Computed values

Compound  Space group  Case  Method  Remark  Result
CrSrTeO6  P312  (0001) surface plane, terminated by a half-occupied layer of Sr over 3 O, from the bulk band edges  r2SCAN  -  electron affinity 2.73 eV
Heusler AlMnPd2  -  (110) surface plane, terminated by AlMnPd2 over AlMnPd2  r2SCAN  -  average surface stress (fxx + fyy)/2 (positive in tension) 2.0 N/m
Li2Ba2SbAs  P-6m2  Mg on Li's site, site 1d at 1/3 2/3 0.5, in the growth that favours it most  r2SCAN+rVV10 with HSE06 band edges  further charges may be stable  E_f(q = +1, EF = E_VBM) -0.50 eV
Nd10S19  P42/n  S vacancy, site 8g at 0.08 0.61 0.75, in the growth that favours it most  r2SCAN with HSE06 band edges  further charges may be stable  E_f(q = 0, EF = E_VBM) 0.74 eV
zinc-blende GaSb  -  Cl_i migration, q = -1  r2SCAN  -  ΔEm for 3D migration 1.04 eV
millerite (NiS)  R3m  -  r2SCAN  -  magnetic moment per atom 0.00 μB/atom
Bi3GaS6  Cmc21  Sn on Bi's site, site 8b at 0.19 0.4 0.07  r2SCAN+rVV10 with HSE06 band edges  -  photoluminescence linewidth at 300 K for recombination of a conduction-band electron with the defect in charge state 0 0.34 eV
Sn4Ni3U3  I-43d  neutral vacancy on the Ni sublattice (V_Ni), nickel-rich environment  r2SCAN  -  formation energy E_f 1.02 eV
MgCu2SiS4  I-42m  antisite Si on the Mg sublattice (Si_Mg)  r2SCAN with HSE06 band edges  -  number of unpaired electrons (q = +2) 0.00; number of unpaired electrons (q = +1) 1; number of unpaired electrons (q = 0) 0.00; number of unpaired electrons (q = -1) 1; number of unpaired electrons (q = -2) 0.00
zinc-blende Si0.5Ge0.5  F-43m  F interstitial neighboring the F interstitial (F_i–F_i), atomically ordered alloy  r2SCAN  F_i–F_i(0) can rearrange into a lower defect; F_i(+1) can rearrange into a lower defect; F_i can rearrange into a lower defect  pair binding energy ((F_i-F_i)^{0} formed from F_i^{-} + F_i^{+}, positive = bound) 1.19 eV
Au3SrBa7  P3m1  -  r2SCAN+rVV10  -  layer thickness between outermost atomic planes 3.50 angstrom; monolayer strain on release from the crystal 1.7 %; repeat distance per layer in the bulk 7.49 angstrom; shortest distance between atoms in adjacent layers 4.69 angstrom
Cu2B2SeS3  C2  H interstitial (H_i)  HSE06  -  transition level (-/+) above Ev 0.88 eV; transition level (-/+) below Ec 1.69 eV
cubic InAs  F-43m  Ta substitutional on In (Ta_In), at the chemical potential limit most favorable to the defect  r2SCAN+rVV10 with HSE06 band edges  further charges may be stable  defect formation enthalpy with the Fermi energy at midgap 1.98 eV
EuIF  P4/nmm  -  r2SCAN+rVV10  -  magnetic moment on the europium atom 6.77 μ_B
ScAl2F9  P-3m1  (01-11) surface, ending in half a plane of F over F and ScAl2F6  r2SCAN  -  surface energy γ 0.92 J m-2
Sn2Te3  Pnma  (101) surface plane, terminated by a half-occupied layer of Te over Te, a half-occupied layer of Te and Sn  r2SCAN+rVV10  -  work function φ 5.01 eV